DFT results

Calculations on a (100) slab of GaNTi3 (P4/mbm) (14.1 Å thick film) with r2SCAN yield a work function of 2.7 eV.
Calculations on a Ga_{Si} center (site 3 of 3) in Si4Ta3Ti3 (C2) (substitution level 1/12) with PET-OMAD-S (machine-learned potential) yield a substitution energy of 0.9 eV.
With r²SCAN+D3(BJ), we obtain for a V_{Hf}^0 center (site 1 of 2) in C3Hf4N3Nb2 (P2/m) (24-site supercell, all Δμ = 0 relative to the elemental phases) (remark: doubtful: it includes the strain energy of another functional's geometry) a formation energy of 5.2 eV.
With PBEsol, we obtain for NbTa2W3 (Cmmm) a density of states within about 0.4 eV of the Fermi level of 0.699 states/eV per atom.
With r2SCAN, we obtain for an I_{S} center in chalcopyrite AgAlS2 (I-42d) (substitution level 1/16) a lattice constant a of 5.796 Å, a lattice constant c of 10.45 Å, a mean distance from the doped site to its 4 nearest neighbours of 3.084 Å and a change in volume per atom of 3.303 %.
With WC, we obtain for a Sn_{Al} center (next to 11 Al and 1 Ni) in Al8Ni (I4/mmm) (substitution level 1/24) (remark: doubtful: it includes the strain energy of another functional's geometry) a substitution energy of 0.8 eV.
Calculations on AsI5Pb4 (C2/m) with PET-MAD-S 1.6+D3(BJ) (machine-learned potential) yield a volume of 39 Å³ per atom.
With PET-MAD-S 1.6 (machine-learned potential), we obtain for a Sb_{Pb} center in CdPbSn2Te4 (P2/m) (substitution level 1/4) a substitution energy of 0.9 eV.
Calculations on C5Hf4V (R-3m) with MS-PBEl yield a density of states within about 0.4 eV of the Fermi level of 0.252 states/eV per atom.
Calculations on a (110) slab of Ba4Br5Sb (C2/m) (4.7 Å thick film) with PBEsol yield an electron affinity of 2.9 eV.
Calculations on O3PdTe (P21/m) with rVV10 yield an electron effective mass of 0.71 electron masses.
Calculations on a V_{Te}^0 center (site 3 of 3) in Ge4S2SnTe3 (Cm) (30-site supercell, all Δμ = 0 relative to the elemental phases) with PBEsol yield a formation energy of 2.0 eV.